First-principles data

| compound | system | theory | remark | result |
|---|---|---|---|---|
| fluorinated m-HfO2(-111) at a coverage of 18.3 F atoms nm⁻² | C atom (bonded to 3 H and Si; one of 3 alike) of intact adsorbed SiHMe3, coverage 0.76 per nm² | HSE06 ΔSCF on r²SCAN+rVV10 geometries | not checked against measurements; the surface is metastable, as it has a lower form; a bond of the surface opens | core-level C 1s binding-energy shift (relative to C bonded to 3 H and Si in gaseous SiHMe3) -0.09 eV |
| OH-terminated amorphous SiO2 (4.1 OH nm⁻²) | C atom (in a molecule with no bond to the surface; bonded to 3 H and N) of intact adsorbed HNEtMe, coverage 0.69 per nm² | PBEsol ΔSCF on r²SCAN+rVV10 geometries | not checked against measurements; one small patch, and a learned potential made the glass; the surface is metastable, as it has a lower form; at best metastable, as a reacted form is lower | core-level C 1s binding-energy shift (relative to C bonded to 3 H and N in gaseous HNEtMe) 0.04 eV |
| pristine surface of amorphous Al2O3 | C atom (bonded to 3 H and C; one of 2 alike) of intact adsorbed ZnEt2, coverage 0.90 per nm² | PBEsol ΔSCF on r²SCAN+rVV10 geometries | not checked against measurements; one small patch, and a learned potential made the glass; at best metastable, as a reacted form is lower; a bond of the surface opens | ΔE_B(C 1s) versus C bonded to 3 H and C in ZnEt2 vapour -0.70 eV |